r²SCAN run on Al3SnCu2 (Fmm2) finished: mean nearest-neighbour (NN) distance of tin for a coordination number of 15 = 3.015 Å
LDA (VWN) run on rhombohedral niobium indium carbide (Nb₂InC) (#166), at the lattice parameters of Zr₂InC finished: N(E) within ~0.2 eV of EF = 0.740 states/eV per atom, ⟨vF⟩ = 3.508 10⁵ m/s
r²SCAN run on Ag2In2SnSb (P-4m2) finished: atomic volume = 25 A^3/atom
HSE run on monoclinic Al₃Zn (#12) finished: N(E) within ~0.2 eV of EF = 0.321 states/eV per atom, ⟨vF⟩ = 13.48 10⁵ m/s